| Compound | Symmetry | System | Theory | Remark | Result |
|---|---|---|---|---|---|
| In4Ga3BP8 | P2 | neutral In vacancy (site 2 of 4), 32-atom cell | r²SCAN | doubtful: the moment doesn't fit the electron count, so bands are partly filled on this k-mesh | net spin magnetisation per cell 1.571 μ_B; highest spin moment of any atom 0.306 μ_B |
| yttrium scandate | Pnma, No. 62 | Te(Sc), 1 in 8 | r²SCAN | - | net spin magnetisation per cell 1 μ_B |
| GdCrO3 | Pnma | N substituting for O (4-fold site), 1 in 24 | GGA-PBEsol | not the ground state | net spin magnetisation per cell 79 μ_B; highest spin moment of any atom 6.886 μ_B |
| ordered Sn0.25Ge0.75Te | Pm, No. 6 | B(Ge) (site 2 of 3), 1 in 12 | r²SCAN | - | net spin magnetisation per cell 1 μ_B; highest spin moment of any atom 0.411 μ_B |
| cotunnite-type stannous chloride | - | Al(Sn), 1 in 8 | rev-vdW-DF2 | - | net spin magnetisation per cell 1 μ_B; highest spin moment of any atom 0.201 μ_B |
| RaSrNiWO6 | F-43m, No. 216 | N(O), 1 in 24 | GGA-PBEsol | not the ground state; doubtful: the moment doesn't fit the electron count, so bands are partly filled on this k-mesh | net spin magnetisation per cell 7.667 μ_B; highest spin moment of any atom 1.633 μ_B |
| CoPt6Sn | P4/mmm, No. 123 | V(Pt)^× (next to 2 Co, 8 Pt and 2 Sn), 32-atom cell | r2SCAN+rVV10 | doubtful | net spin magnetisation per cell 0.231 μ_B |
| AgGaTe2 | I-42d | Rh substituting for Ag, 1 in 8 | WC | doubtful: the moment doesn't fit the electron count, so bands are partly filled on this k-mesh | net spin magnetisation per cell 1.181 μ_B; highest spin moment of any atom 0.550 μ_B |